formula, symmetry, case, method, P–N–Si bond angle [deg]
alpha-quartz silicon(IV) oxide, P3221, "complex formed by N incorporated on the O sublattice and P incorporated on the Si sublattice, charge +1, C1 symmetry, atom: the defect's N, with 1 P and 1 Si as neighbours", DFT-r2SCAN, 137